| crystal | space group | method | surface energy [J/m2] |
|---|---|---|---|
| Ca3Al2O6(001) | P1 | r²SCAN | 0.8 |